When Co (fcc, Fm-3m) is measured, the work function is 5 eV.
Task: estimate the RPBE on rescaled PBEsol geometries result for the (223) facet of Co (cobalt) (Fm-3m) (off-cut from (111), not reconstructed) (remark: not checked against measurements).
Answer: vacuum work function 4.52 eV